Calculated properties

Within DFT (r2SCAN), Ti2ZrSi2 in P4/mbm, tetragonal (uniaxial strain ε = -3% along [001]) is found to have a volume per atom of 16 Å^3/atom.